Computed values

HSE06 on r2SCAN geometries run on InGaZnO4 in the amorphous phase, O atom (bonded to 2 In and 1 Zn; 2.13 Å from the defect) at interstitial H (charge +1; as a hydroxyl; nearest metals Zn at 2.2 Å, Ga at 2.4 Å, In at 2.7 Å, Ga at 2.8 Å and In at 2.9 Å) (remark: such values missed their lab check; a learned potential made the glass) finished: ¹⁷O C_Q = 5.22 MHz